crystal & symmetry & case & method & remark & ²⁷Al Fermi contact coupling A$_{iso}$ [MHz] & axial part b of the aluminum-27 hyperfine interaction (A∥ = A$_{iso}$ + 2b) [MHz] \\
\hline
wurtzite aluminium nitride & P6$_3$mc & Cr on the Al site, charge +2, spin 1/2, about Cs symmetry, nucleus: Al with 4 N at 1.87 to 1.98 Å, 3.12 Å from the atom with the most spin & HSE06 & the isotropic part lacks core polarization & 4.59 & 0.56 \\